Computed values

## tetragonal (P42/nmc) ZrO2 with Sn on 3.12% of the cation sites, stress-free, one quasi-random Zr31SnO64 cell
GGA-PBEsol results
remark: the same calculation in r2SCAN+rVV10 missed its lab check
ΔE relative to the polar Pca2_1 phase: 24.9 meV per formula unit